Simulation summary

r2SCAN+rVV10 gives a free-standing (0001) film of 6 cation layers cut from hexagonal (P-3m1) La₂O₃ (indexed on a 3.9 × 3.9 × 6.1 Å cell, 2×2 cell, bare, doped with 2 Sr for La and 1 O vacancy per 53 Å² cell, dopants in the second cation layer) (remark: this method missed its lab check) a segregation energy relative to the film centre, negative if favourable of -0.008 eV per Sr.